DFT results

formula & space group & functional & lattice constant a [Å] & lattice constant c [Å] & expt. \\
\hline
stannite Cu2CdSnSe4 & I-42m & r2SCAN+D4 & 5.829 & 11.417 & a = 5.819 Å (tetragonal) \\